Calculations on stannite Cu2HgSiTe4 (space group I-42m) (-0.75% uniaxial strain along [110]) with PW91 yield a total energy per atom referenced to zero strain of 0.295 meV atom⁻¹ and a uniaxial stress (tension positive) of -0.420 GPa.

With PET-OMat-S (machine-learned potential), we obtain for SrYCo₄C₄ (space group F222, no. 22) (-3% biaxial strain parallel to (001), zero out-of-plane strain) a total energy per atom referenced to zero strain of 28.97 meV atom⁻¹ and a mean in-plane stress σ_∥ (positive = tensile) of -14.31 GPa.

Calculations on In₂NSb (space group Cm, no. 8) (under uniaxial strain of -1.2% in the [100] direction) with GGA-PBEsol yield a total energy per atom referenced to zero strain of 1.010 meV atom⁻¹ and a uniaxial stress (tension positive) of -1.005 GPa.

With SevenNet-l3i5 (machine-learned potential), we obtain for SnSi₄C₂Ge₃ (space group Cm, no. 8) (under uniaxial strain of +2% in the [001] direction) a total energy per atom referenced to zero strain of 2.700 meV atom⁻¹ and a uniaxial stress (tension positive) of 2.454 GPa.